Calculated properties

[r2SCAN+rVV10] α-cristobalite SiO2(101) with 4.9 single silanols per nm², band of the O-H stretch of weakly hydrogen-bonded OH bonded to Si (the lower in wavenumber of 2 such; 3 modes per cell) at the reacting site before the step O-SiMe3* + WF6 → O-WF5* + SiMe3F (earlier: SiMe3(NMe2) binds at O-H and loses NMe2 as HNMe2), 1.6 nm² cell (remark: such values missed their lab check in r2SCAN+rVV10): intensity-weighted band center in the harmonic approximation = 3692 1/cm, harmonic freq. (deuterated, H → D) = 2689 1/cm